Calculated properties

Within r2SCAN meta-GGA, Na3InSe2 [Pmmm] is found to have a formation enthalpy of -0.7 eV per atom.

Within AM05, ThNi4Al8 [I4/mmm] (remark: doubtful: it includes the strain energy of another functional's geometry) is found to have a formation enthalpy of -0.6 eV per atom.